DFT results

Cs₂RbLuF₆ (Fm3̄m) by r²SCAN -> incompressibility 33 GPa
La4ZnSn8 (Pmm2) by r²SCAN -> incompressibility 56 GPa
SrRu₂Al₉ (P6/mmm) by r²SCAN -> incompressibility 82 GPa
C₁₄H₁₀N₂O₄PtS₄ (P1̄) by r2SCAN+rVV10 -> incompressibility 24 GPa